- amorphous Si₃N₄ with surface densities of 4.3 NH₂ and 4.3 NH per nm², reaction N-H* + HfCl4 → N-HfCl3* + HCl at a full inhibitor layer of acetylacetone (enol) (bound by Hacac + NH2* → C5H7O2* + NH3; 3.4 per nm²), 1.16 nm² cell, gas at 10 Pa: transition-state theory on optB88-vdW//r²SCAN+rVV10 (remark: not checked against measurements; an unconfirmed saddle; its edge-sharing tetrahedra may be unusually reactive; one patch of a glass that a learned potential made; the slab has a lower form; with estimated vibrations) Arrhenius activation energy for reaction from the adsorbed state (250 °C) 3.06 eV, log10 of the first-order rate constant for reaction of the adsorbed species, in s⁻¹, at 250 °C -16.3, base-10 logarithm of the reactive sticking coefficient, 250 °C -21.2
- methylated amorphous SiO2 (a model of SiOCH), with 2.8 Si-CH3 and 1.4 OH per nm², reaction O-[C3H9Si]* + TaCl5 → O-TaCl4* + [C3H9Si]Cl at a full inhibitor layer of (dimethylamino)trimethylsilane (bound by SiMe3(NMe2) + H* → SiC3H9* + C2H7N; 0.7 per nm²), 1.45 nm² cell, gas at 10 Pa: transition-state theory on rev-vdW-DF2//r²SCAN+rVV10 (remark: not checked against measurements; one patch of a glass that a learned potential made; the slab may have a lower form; with estimated vibrations) Arrhenius activation energy for reaction from the adsorbed state (400 °C) 1.63 eV, log10 of the first-order rate constant for reaction of the adsorbed species, in s⁻¹, at 400 °C 0.0, lg(k_rev/s⁻¹), T = 400 °C -1.2, base-10 logarithm of the reactive sticking coefficient, 400 °C -14.4